Simulation summary

According to WC, Ga2AlInO6 (Cm) (remark: doubtful: it includes the strain energy of another functional's geometry) has a formation energy referenced to the Cm phases of GaAlO3 and GaInO3 of 0.045 meV/atom.